DFT results

Task: estimate the MACE-MPA-0 (machine-learned potential) result for Mn2Cr6Co (Immm, No. 71).
Answer: shear modulus (Hill average) 91.07 GPa, Young's modulus (Hill average) 223.2 GPa, highest zone-centre vibration of the computed cell 259.8 cm⁻¹, Poisson's ratio (Hill average) 0.225, longitudinal speed of sound in a polycrystal 5.794 km/s and transverse speed of sound in a polycrystal 3.451 km/s

Task: estimate the PET-OMat-S (machine-learned potential) result for Ca4Fe4P4CN3 (I4mm, No. 107).
Answer: shear modulus (Hill average) 81.16 GPa, Young's modulus (Hill average) 200.7 GPa, highest zone-centre vibration of the computed cell 962.0 cm⁻¹, energy of mixing from CaFePN and CaFePC in the P4/nmm structure -2.162 meV/atom, Poisson's ratio (Hill average) 0.236 and longitudinal speed of sound in a polycrystal 7.452 km/s